DFT results

NaNbBr2Cl6 in P-1 | r2SCAN+rVV10 | calculated min. direct gap: 1.70 eV
Li4ZnN2 in Immm | optB86b-vdW | calculated min. direct gap: 1.34 eV